formula; symmetry; case; theory; interaction parameter [eV per shared site]; net spin moment [μB/atom]
Bi₀.₈₇₅Gd₀.₁₂₅VO₄; I4₁/amd; random solid solution; DFT-r2SCAN; 0.026; 0.00